Computed values

1. indium zinc oxide (amorphous, 5 In per 1 Zn), O atom (neighbours Zn at 1.90 Å (which has 4 O), In at 2.05 Å (5 O), In at 2.21 Å (4 O), In at 2.38 Å (6 O); 2.36 Å from the defect) at an O vacancy (charge 0; the missing O was bonded to 3 In; nearest metals In at 1.8 Å, In at 1.9 Å, In at 2.4 Å, Zn at 3.0 Å and In at 3.8 Å), 1 eV broadening, energies calibrated against the measured ZnO peak: r2SCAN with half a core hole (remark: not checked against measurements; a learned potential made the glass) O K-edge XANES peak height (absolute cross section, peak 1 of 4) 0.73 Mb, oxygen K-edge photoabsorption cross section at peak 2 of 4 1.07 Mb, O K-edge absorption cross section at the 3rd of 4 peaks 0.90 Mb, oxygen K-edge X-ray absorption cross section at peak 4 of 4 0.38 Mb
2. amorphous Ga-Zn oxide (Ga:Zn = 2:1), O atom (neighbours Ga at 1.87 Å (which has 3 O), Ga at 1.88 Å (5 O), Ga at 1.98 Å (5 O); 3.06 Å from the defect) at an O vacancy (charge 0; the missing O was bonded to 3 Ga; nearest metals Ga at 1.4 Å, Ga at 1.6 Å, Ga at 2.0 Å, Zn at 3.4 Å and Ga at 3.5 Å), 1 eV broadening, energy scale calibrated to ZnO's measured peak: r2SCAN with a full core hole (remark: not checked against measurements; a learned potential made the glass) O K-edge XANES peak height (absolute cross section, peak 1 of 5) 0.79 Mb, oxygen K-edge photoabsorption cross section at peak 2 of 5 0.74 Mb, O K-edge absorption cross section at the 3rd of 5 peaks 0.95 Mb, oxygen K-edge X-ray absorption cross section at peak 4 of 5 0.75 Mb, oxygen K-edge X-ray absorption cross section at peak 5 of 5 0.40 Mb
3. amorphous Ga-Zn oxide (Ga:Zn = 1:1), O atom (neighbours Ga at 1.84 Å (which has 4 O), Ga at 1.84 Å (4 O), Zn at 2.01 Å (4 O)), defect-free, quenched sample 8, 1 eV broadening, energy scale calibrated to ZnO's measured peak: r2SCAN with a full core hole (remark: not checked against measurements; a learned potential made the glass) O K-edge XANES peak height (absolute cross section, peak 1 of 3) 1.04 Mb, oxygen K-edge photoabsorption cross section at peak 2 of 3 1.21 Mb, O K-edge absorption cross section at the 3rd of 3 peaks 0.35 Mb
4. amorphous multicomponent oxide with In, Ga and Zn cations in a mole ratio of 1:3:2, O atom (neighbours Ga at 1.93 Å (which has 5 O), Ga at 1.94 Å (5 O), Zn at 2.04 Å (5 O), In at 2.16 Å (5 O)), quenched sample no. 7, free of defects, convolved with a 1 eV broadening function, energies calibrated on the observed peak of ZnO: r2SCAN with half a core hole (remark: not checked against measurements; a learned potential made the glass) O K-edge XANES peak height (absolute cross section, peak 1 of 3) 1.14 Mb, oxygen K-edge photoabsorption cross section at peak 2 of 3 0.84 Mb, O K-edge absorption cross section at the 3rd of 3 peaks 0.84 Mb
5. amorphous multicomponent oxide with In, Ga and Zn cations in a mole ratio of 1:1:2, O atom (neighbours Ga at 1.88 Å (which has 4 O), Zn at 1.94 Å (4 O), Zn at 2.03 Å (5 O), In at 2.26 Å (5 O)), quenched sample no. 6, free of defects, convolved with a 1 eV broadening function, energies calibrated on the observed peak of ZnO: LAK with a full core hole on r2SCAN geometries (remark: not checked against measurements; a learned potential made the glass) O K-edge XANES peak height (absolute cross section, peak 1 of 4) 1.02 Mb, oxygen K-edge photoabsorption cross section at peak 2 of 4 0.86 Mb, O K-edge absorption cross section at the 3rd of 4 peaks 0.85 Mb, oxygen K-edge X-ray absorption cross section at peak 4 of 4 0.58 Mb
6. amorphous multicomponent oxide with In, Ga and Zn cations in a mole ratio of 3:2:1, O atom (of a hydroxyl; neighbours Ga at 1.85 Å (which has 4 O), Zn at 2.18 Å (5 O); H at 0.972 Å; 0.97 Å from the defect) at interstitial H (charge +1; as a hydroxyl; nearest metals Ga at 2.4 Å, Zn at 2.5 Å, Ga at 3.1 Å, In at 3.2 Å and Zn at 3.7 Å), 1 eV broadening, energies calibrated against the measured ZnO peak: LAK with a full core hole on r2SCAN geometries (remark: not checked against measurements; a learned potential made the glass) absorption cross-section at the only O K-edge peak 1.56 Mb
7. gallium zinc oxide (amorphous, 5 Ga per 1 Zn), O atom (of a hydroxyl; neighbours Ga at 1.84 Å (which has 4 O), Ga at 1.95 Å (5 O); H at 0.977 Å; 0.98 Å from the defect) at interstitial H (charge +1; as a hydroxyl; nearest metals Ga at 2.4 Å, Ga at 2.4 Å, Ga at 2.8 Å, Zn at 2.9 Å and Ga at 3.0 Å), 1 eV broadening, energies calibrated against the measured ZnO peak: LAK with a full core hole on r2SCAN geometries (remark: not checked against measurements; a learned potential made the glass) O K-edge XANES peak height (absolute cross section, peak 1 of 2) 1.41 Mb, oxygen K-edge photoabsorption cross section at peak 2 of 2 0.67 Mb
8. amorphous multicomponent oxide with In, Ga and Zn cations in a mole ratio of 1:4:1, O atom (neighbours Ga at 1.82 Å (which has 4 O), Ga at 1.87 Å (4 O), Ga at 2.19 Å (5 O); 2.62 Å from the defect) at an O vacancy (charge +2; the missing O was bonded to 2 Ga and 1 Zn; nearest metals Ga at 1.6 Å, Ga at 2.4 Å, Zn at 2.7 Å, Ga at 3.0 Å and Ga at 3.5 Å), 1 eV broadening, energies calibrated against the measured ZnO peak: LAK with a full core hole on r2SCAN geometries (remark: not checked against measurements; a learned potential made the glass; includes a lasting rearrangement of the glass) O K-edge XANES peak height (absolute cross section, peak 1 of 3) 1.04 Mb, oxygen K-edge photoabsorption cross section at peak 2 of 3 0.97 Mb, O K-edge absorption cross section at the 3rd of 3 peaks 0.61 Mb
9. gallium zinc oxide (amorphous, 1 Ga per 2 Zn), O atom (neighbours Ga at 1.86 Å (which has 4 O), Ga at 1.91 Å (3 O), Zn at 1.99 Å (4 O); 2.02 Å from the defect) at an O vacancy (charge 0; the missing O was bonded to 1 Ga and 3 Zn; nearest metals Ga at 1.4 Å, Zn at 2.0 Å, Zn at 2.4 Å, Zn at 2.5 Å and Ga at 3.4 Å), 1 eV broadening, energies calibrated against the measured ZnO peak: r2SCAN with half a core hole (remark: not checked against measurements; a learned potential made the glass; includes a lasting rearrangement of the glass) O K-edge XANES peak height (absolute cross section, peak 1 of 4) 1.06 Mb, oxygen K-edge photoabsorption cross section at peak 2 of 4 1.18 Mb, O K-edge absorption cross section at the 3rd of 4 peaks 1.04 Mb, oxygen K-edge X-ray absorption cross section at peak 4 of 4 0.39 Mb
10. low-density a-InGaZnO4 model with ρ = 4.75 g·cm⁻³, O atom (neighbours Zn at 1.91 Å (which has 4 O), In at 2.10 Å (5 O), In at 2.19 Å (6 O)), quenched sample no. 6, free of defects, convolved with a 1 eV broadening function, energies calibrated on the observed peak of ZnO: r2SCAN with a full core hole (remark: not checked against measurements; a learned potential made the glass) O K-edge XANES peak height (absolute cross section, peak 1 of 2) 1.13 Mb, oxygen K-edge photoabsorption cross section at peak 2 of 2 0.64 Mb
11. gallium zinc oxide (amorphous, 1 Ga per 5 Zn), O atom (neighbours Ga at 1.91 Å (which has 3 O), Zn at 2.00 Å (4 O), Zn at 2.00 Å (4 O), Zn at 2.17 Å (4 O); 2.48 Å from the defect) at an O vacancy (charge 0; the missing O was bonded to 1 Ga and 3 Zn; nearest metals Ga at 1.4 Å, Zn at 1.7 Å, Zn at 2.0 Å, Zn at 2.3 Å and Zn at 3.4 Å), 1 eV broadening, energies calibrated against the measured ZnO peak: r2SCAN with a full core hole (remark: not checked against measurements; a learned potential made the glass) O K-edge XANES peak height (absolute cross section, peak 1 of 2) 1.15 Mb, oxygen K-edge photoabsorption cross section at peak 2 of 2 0.61 Mb
12. amorphous multicomponent oxide with In, Ga and Zn cations in a mole ratio of 2:3:1, O atom (neighbours Ga at 1.85 Å (which has 4 O), Ga at 1.88 Å (5 O), In at 2.14 Å (5 O)), sample from quench run 2, no defects, structurally rearranged to lower energy, line broadening of 1 eV, absolute energy scale set by the measured peak of ZnO: r2SCAN with half a core hole (remark: not checked against measurements; a learned potential made the glass) O K-edge XANES peak height (absolute cross section, peak 1 of 3) 0.84 Mb, oxygen K-edge photoabsorption cross section at peak 2 of 3 1.09 Mb, O K-edge absorption cross section at the 3rd of 3 peaks 0.44 Mb
13. am-Ga2O3, O atom (neighbours Ga at 1.80 Å (which has 4 O), Ga at 1.96 Å (5 O), Ga at 1.98 Å (5 O)), sample from quench run 7, no defects, structurally rearranged to lower energy, line broadening of 1 eV, absolute energy scale set by the measured peak of ZnO: r2SCAN with half a core hole (remark: not checked against measurements; a learned potential made the glass) O K-edge XANES peak height (absolute cross section, peak 1 of 2) 1.38 Mb, oxygen K-edge photoabsorption cross section at peak 2 of 2 0.80 Mb
14. amorphous In-Ga-Zn oxide (In:Ga:Zn = 10:1:1), O atom (neighbours In at 2.11 Å (which has 5 O), In at 2.20 Å (6 O), In at 2.24 Å (6 O), In at 2.27 Å (6 O)), defect-free, quenched sample 5, 1 eV broadening, energy scale calibrated to ZnO's measured peak: r2SCAN with a full core hole (remark: not checked against measurements; a learned potential made the glass) O K-edge XANES peak height (absolute cross section, peak 1 of 3) 1.12 Mb, oxygen K-edge photoabsorption cross section at peak 2 of 3 0.68 Mb, O K-edge absorption cross section at the 3rd of 3 peaks 0.83 Mb
15. amorphous multicomponent oxide with In, Ga and Zn cations in a mole ratio of 1:3:6, mean spectrum of 8 random O atoms, quenched sample no. 8, free of defects, convolved with a 1 eV broadening function, energies calibrated on the observed peak of ZnO: r2SCAN with half a core hole (remark: not checked against measurements; a learned potential made the glass) absorption cross-section at the only O K-edge peak 1.13 Mb
16. amorphous multicomponent oxide with In, Ga and Zn cations in a mole ratio of 1:2:1, O atom (neighbours Ga at 1.85 Å (which has 4 O), Ga at 1.87 Å (4 O), Zn at 1.94 Å (3 O); 2.62 Å from the defect) at an O vacancy (charge 0; the missing O was bonded to 2 In, 1 Ga and 1 Zn; nearest metals Zn at 1.7 Å, In at 2.1 Å, In at 2.1 Å, Ga at 2.5 Å and In at 3.3 Å), 1 eV broadening, energies calibrated against the measured ZnO peak: r2SCAN with half a core hole (remark: not checked against measurements; a learned potential made the glass) O K-edge XANES peak height (absolute cross section, peak 1 of 4) 0.90 Mb, oxygen K-edge photoabsorption cross section at peak 2 of 4 1.26 Mb, O K-edge absorption cross section at the 3rd of 4 peaks 0.46 Mb, oxygen K-edge X-ray absorption cross section at peak 4 of 4 0.50 Mb